We ran r²SCAN on Pd5ZnS in P4/mmm and found that its volume is 15 Å³/atom.

When UO3 in Pm-3m is calculated with r²SCAN, the net magnetic moment is 0.0 μB/atom.